Computed values

Within PET-MAD-S 1.6 (machine-learned potential), intermetallic Ti₂Ru₃RhAl₂ (No. 119) is found to have a formation energy of -0.95 eV per atom.
LuLaC2 (R-3m) was studied in r2SCAN, where its formation energy equals 0.04 eV per atom.
Within BLYP, Sc₈S₅O₇ (No. 5) (remark: doubtful: it includes the strain energy of another functional's geometry) is found to have a formation energy of -2.92 eV per atom.
Within LDA, calcium palladium nickel phosphide (CaPdNiP₂) (No. 119) (remark: doubtful: it includes the strain energy of another functional's geometry) is found to have a formation energy of -0.91 eV per atom.
Within HSE06, ordered Mo₀.₂₅W₀.₇₅C (No. 8) is found to have a formation energy of 0.38 eV per atom.
SnHg₂GeAs₃P (No. 1) was studied in PET-MAD-S 1.6 (machine-learned potential), where its formation energy equals -0.02 eV per atom.
beryllium manganese telluride (BeMn₃Te₄) (No. 8) was studied in HSE06, where its formation energy equals -0.62 eV per atom.
intermetallic IrRu₇ (No. 225) was studied in HSE06 (remark: doubtful: it includes the strain energy of another functional's geometry), where its formation energy equals 0.11 eV per atom.
Within BEEF-vdW, GeBi₄STe₆ (No. 164) is found to have a formation energy of -0.24 eV per atom.
cesium magnesium iodide (Cs₂MgI₄) (No. 139) was studied in PBEsol, where its formation energy equals -1.52 eV per atom.
Within r2SCAN+D3(BJ)-ATM, lithium scandium gallium sulfide (Li₂ScGaS₄) (No. 82) is found to have a formation energy of -1.56 eV per atom.
Within PBEsol, NaCuCdS2 (P3m1) is found to have a formation energy of -0.65 eV per atom.
Within TPSS, MgCdPb2Sb4 (I-4) (remark: doubtful: it includes the strain energy of another functional's geometry) is found to have a formation energy of 0.06 eV per atom.
Ni2AlGa (P4/mmm) was studied in LDA, where its formation energy equals -0.58 eV per atom.
Within optB86b-vdW, intermetallic CaLiLuIn (No. 216) is found to have a formation energy of -0.25 eV per atom.
Y6C2NO3 (C2/m) was studied in HSE06, where its formation energy equals -2.09 eV per atom.